First-principles data

Crystal & Symmetry & Case & Functional & Result \\
\hline
rock-salt SrSe & Fm-3m & under biaxial strain of -3.6% in the (001) plane & GGA-PBEsol & strain energy 33.17 meV per atom; mean in-plane stress (negative in compression) -5.409 GPa \\
zinc-blende SiGe & F-43m & uniaxial ε_[110] = +2.25%, ε_⊥ = 0 & GGA-PBEsol & strain energy 5.351 meV per atom; uniaxial normal stress (compression negative) 3.509 GPa \\
Pb2CdSn2S5 & R-3m & under biaxial strain of -1.5% in the (0001) plane & GGA-PBEsol & strain energy 2.927 meV per atom; mean in-plane stress (negative in compression) -1.312 GPa \\
Cs2RbTlCl4 & I4/mmm & [001] axis strained uniaxially by +2% & PBEsol+D3(BJ) & strain energy 1.910 meV per atom; uniaxial normal stress (compression negative) 0.831 GPa \\
wurtzite GaP & P63mc & -1.5% biaxial strain in the (11-20) plane & GFN1-xTB (tight binding) & strain energy 4.569 meV per atom; mean in-plane stress (negative in compression) -2.205 GPa \\
Cd4Zn3S5Te2 & R3m & ε_biax = +1% in the (0001) plane, all other strains zero & PET-OMat-S+D3(BJ) (machine-learned potential) & strain energy 1.729 meV per atom; mean in-plane stress (negative in compression) 1.081 GPa \\
rock-salt MgO & - & uniaxial ε_[111] = +2.25%, ε_⊥ = 0 & optPBE-vdW & strain energy 4.936 meV per atom; uniaxial normal stress (compression negative) 7.664 GPa \\
SiO2 & P6322 & +2.4% uniaxial strain along [0001] & Vashishta (force field) & strain energy 2.047 meV per atom; uniaxial normal stress (compression negative) 1.807 GPa \\
NbGaF6 & P312 & under biaxial strain of +1.6% in the (0001) plane & GGA-PBEsol & strain energy 0.213 meV per atom; mean in-plane stress (negative in compression) 0.101 GPa \\
CaHgI2 & R-3m & +1.5% biaxial strain in the (11-20) plane & rev-vdW-DF2 & strain energy 1.124 meV per atom; mean in-plane stress (negative in compression) 0.282 GPa \\
Sc3GaAlN5 & R3m & uniaxial ε_[0001] = +3%, ε_⊥ = 0 & r²SCAN & strain energy 11.52 meV per atom; uniaxial normal stress (compression negative) 9.286 GPa \\
Cs2SeCl4Br2 & I4/mmm & under biaxial strain of +3% in the (001) plane & PET-OMat-S (machine-learned potential) & strain energy 2.731 meV per atom; mean in-plane stress (negative in compression) 0.382 GPa \\